DFT results

rhombohedral NaYS2 (sodium yttrium sulfide) [No. 166]; r2SCAN meta-GGA; largest ωLO among the polar modes: 332 cm-1
rhombohedral YMg2Cr3S8 [No. 166]; r2SCAN and HSE06; largest ωLO among the polar modes: 405 cm-1